DFT results

formula; space group; case; theory; remark; result
filled skutterudite YRu4P12; -; Sb_{P}, 1/24 substitution; GGA-PBEsol; doubtful: the average over energy may be far from the value at the Fermi level itself, and can even change the other way; electronic density of states near the Fermi level (within about 0.4 eV) 0.169 states/eV per atom
Mn5Si3-type Y5Si3; -; As_{Si}, 1/12 substitution; r2SCAN+SOC; -; electronic density of states near the Fermi level (within about 0.4 eV) 0.574 states/eV per atom
Cu6MoO8; Pm-3; He_{i}^0, 30 atoms per supercell; r2SCAN meta-GGA; -; "electronic density of states near the Fermi level (within about 0.4 eV) 0.388 states/eV per atom; spin polarization near E_F 8.86 %; net spin magnetisation per cell 10.37 μ_B; maximum site-projected spin moment 1.394 μ_B"
V3Mo3Sb2; R32; -; HSE06 hybrid DFT; -; electronic density of states near the Fermi level (within about 0.4 eV) 0.498 states/eV per atom
ordered NbWS3.5Te0.5; P1; Vac_{S}^0 (site 1 of 7), 24 atoms per supercell; GFN1-xTB (tight binding); -; electronic density of states near the Fermi level (within about 0.4 eV) 0.528 states/eV per atom
SrMg2Au; Cmcm; La_{Sr}, 1/8 substitution; r2SCAN+SOC; -; electronic density of states near the Fermi level (within about 0.4 eV) 0.519 states/eV per atom
WAl5; P6322; Ba substituting for W, 1 in 8; r2SCAN meta-GGA; -; electronic density of states near the Fermi level (within about 0.4 eV) 0.309 states/eV per atom
In3Sn3Se8; R-3m; -; DFT-LDA; -; electronic density of states near the Fermi level (within about 0.4 eV) 0.408 states/eV per atom